Simulation summary

- Zr$_{2}$TiSe$_{6}$, neutral Ti vacancy defect (Vac$_\text{Ti}$) in a sheet, 36-atom cell: LDA WF 6.29 eV
- NaTiWO$_{4}$ (space group P3m1, #156), two-dimensional crystal, 2 layers: PBE+D3(BJ) (remark: doubtful) WF 6.59 eV
- Ti$_{2}$HfCN$_{2}$(110) surface (space group I4/mmm, #139), 4.4 Å film: PBE WF 2.75 eV
- V$_{2}$NbTa$_{2}$C$_{5}$(010) surface (space group Immm, #71), 8.8 Å film: rev-vdW-DF2 WF 4.20 eV